Calculated properties

Formula & Space group & Case & Functional & Remark & Result & measured \\
\hline
Ag$_2$Hf$_2$ScY & P-1, no. 2 & - & PBEsol & - & density of states N(E) averaged over approximately E$_F$ ± 0.4 eV 0.860 states/eV per atom; Hill shear modulus 31.89 GPa; E$_{Hill}$ 85.25 GPa; highest Gamma-point phonon wavenumber of the calculated cell 218.3 1/cm; ScHfAg–YHfAg mixing energy (Cmcm endmembers as reference) 9.662 meV atom⁻¹; Voigt-Reuss-Hill Poisson ratio ν$_{VRH}$ 0.337 & - \\
VS2 & Pa-3 & - & PBEsol & - & density of states N(E) averaged over approximately E$_F$ ± 0.4 eV 0.939 states/eV per atom; spin polarization P close to the Fermi level 53.60 %; maximum site-projected spin moment 1.376 μ_B & - \\
In$_4$AuAgCa$_6$ & I4/mmm, no. 139 & - & r2SCAN+D3(BJ)-ATM & - & density of states N(E) averaged over approximately E$_F$ ± 0.4 eV 0.488 states/eV per atom; Ca$_3$AgIn$_2$–Ca$_3$AuIn$_2$ mixing energy (P4/mmm endmembers as reference) 0.554 meV atom⁻¹ & - \\
Mn2Rh2BiSb & P-4m2 & - & r2SCAN & - & density of states N(E) averaged over approximately E$_F$ ± 0.4 eV 0.616 states/eV per atom; spin polarization P close to the Fermi level 1.44 %; highest Gamma-point phonon wavenumber of the calculated cell 202.0 1/cm; maximum site-projected spin moment 4.151 μ_B; MnRhSb–MnRhBi mixing energy (F-43m endmembers as reference) 0.948 meV atom⁻¹ & - \\
MnZnO2 & P-4m2 & - & LDA & - & density of states N(E) averaged over approximately E$_F$ ± 0.4 eV 0.206 states/eV per atom; spin polarization P close to the Fermi level 86.17 %; maximum site-projected spin moment 4.253 μ_B; ZnO–MnO mixing energy (F-43m endmembers as reference) 4.349 meV atom⁻¹ & - \\
Au$_3$CaSr$_2$Si$_6$ & C2/m, no. 12 & - & HISS & - & density of states N(E) averaged over approximately E$_F$ ± 0.4 eV 0.184 states/eV per atom & - \\
Al$_4$V$_4$Nb$_3$Ta & Pmm2, no. 25 & (001) in-plane biaxial strain of +1% & optB86b-vdW & - & density of states N(E) averaged over approximately E$_F$ ± 0.4 eV 0.913 states/eV per atom & - \\
In$_3$Sc$_2$Mg & P2/m, no. 10 & - & r2SCAN & - & density of states N(E) averaged over approximately E$_F$ ± 0.4 eV 0.583 states/eV per atom & - \\
Al$_5$Rh & I4/mcm, no. 140 & - & LDA & - & density of states N(E) averaged over approximately E$_F$ ± 0.4 eV 0.334 states/eV per atom & - \\
GaMg$_3$Ca$_2$ & R-3m, no. 166 & - & HSE03 & - & density of states N(E) averaged over approximately E$_F$ ± 0.4 eV 0.528 states/eV per atom & - \\
YTiGe & P4/nmm & - & r2SCAN & - & density of states N(E) averaged over approximately E$_F$ ± 0.4 eV 0.922 states/eV per atom & - \\
Mg$_2$SrBa & P4/mmm, no. 123 & - & r2SCAN & - & density of states N(E) averaged over approximately E$_F$ ± 0.4 eV 0.893 states/eV per atom; Hill shear modulus 11.04 GPa; E$_{Hill}$ 27.56 GPa; highest Gamma-point phonon wavenumber of the calculated cell 168.9 1/cm; BaMg–SrMg mixing energy (Pmma endmembers as reference) 9.626 meV atom⁻¹; Voigt-Reuss-Hill Poisson ratio ν$_{VRH}$ 0.248 & - \\
SnPbC2Si8 & P1 & - & r2SCAN & - & density of states N(E) averaged over approximately E$_F$ ± 0.4 eV 0.118 states/eV per atom; highest Gamma-point phonon wavenumber of the calculated cell 791.6 1/cm & - \\
In$_3$AlNPAs$_2$ & Amm2, no. 38 & - & PBEsol & - & density of states N(E) averaged over approximately E$_F$ ± 0.4 eV 0.181 states/eV per atom; Al$_4$NPAs$_2$–In$_4$NPAs$_2$ mixing energy (Amm2 endmembers as reference) 57.89 meV atom⁻¹ & - \\
NiMn$_3$Lu$_2$Ge$_4$ & C222, no. 21 & - & PBEsol & - & density of states N(E) averaged over approximately E$_F$ ± 0.4 eV 0.661 states/eV per atom; spin polarization P close to the Fermi level -9.94 %; Hill shear modulus 60.20 GPa; E$_{Hill}$ 156.7 GPa; highest Gamma-point phonon wavenumber of the calculated cell 330.7 1/cm; maximum site-projected spin moment 2.183 μ_B & - \\
FeBiO$_3$ & R-3c, no. 167 & - & PBEsol & - & density of states N(E) averaged over approximately E$_F$ ± 0.4 eV 0.614 states/eV per atom; spin polarization P close to the Fermi level -60.16 %; maximum site-projected spin moment 2.649 μ_B & FeBiO3 (R3c): ordered moment = 3.75 μB (for Fe) \\
Pt$_3$IrTi$_4$Ge$_4$ & P-43m, no. 215 & - & MN12-L & - & density of states N(E) averaged over approximately E$_F$ ± 0.4 eV 0.682 states/eV per atom & - \\
ScCo3B2 & P6/mmm & - & HSE06 & doubtful: it relaxed to a cell whose proportions differ from the given one's by over 8% & density of states N(E) averaged over approximately E$_F$ ± 0.4 eV 0.244 states/eV per atom; highest Gamma-point phonon wavenumber of the calculated cell 783.3 1/cm & - \\
ZrHfCa$_2$Sb$_4$ & P2/m, no. 10 & - & PBEsol & - & density of states N(E) averaged over approximately E$_F$ ± 0.4 eV 0.274 states/eV per atom; Hill shear modulus 31.71 GPa; E$_{Hill}$ 80.99 GPa; Voigt-Reuss-Hill Poisson ratio ν$_{VRH}$ 0.277; speed of sound (longitudinal, polycrystalline) 3.996 km/s; v$_t$ (polycrystal) 2.219 km/s & - \\
Ni$_2$Ti & Fd-3m, no. 227 & - & PBEsol+SOC & - & density of states N(E) averaged over approximately E$_F$ ± 0.4 eV 1.367 states/eV per atom & - \\
PtTeSe & P2/m, no. 10 & - & r2SCAN & - & density of states N(E) averaged over approximately E$_F$ ± 0.4 eV 0.315 states/eV per atom & - \\
Zn$_3$Cd$_3$O$_2$Te$_4$ & Cm, no. 8 & - & r2SCAN+D3(BJ) & - & density of states N(E) averaged over approximately E$_F$ ± 0.4 eV 0.144 states/eV per atom & - \\
ScAl3 & R-3m & - & r2SCAN & - & density of states N(E) averaged over approximately E$_F$ ± 0.4 eV 0.329 states/eV per atom & - \\
CuAu-I-type PdMn & - & -2.25% strain along [110], no Poisson relaxation & SCAN & - & density of states N(E) averaged over approximately E$_F$ ± 0.4 eV 0.412 states/eV per atom; maximum site-projected spin moment 4.156 μ_B & unstrained PdMn (CuAuI type, P4/mmm): ordered moment = 4.4 μB (for Mn, 298 K, neutron diffraction) \\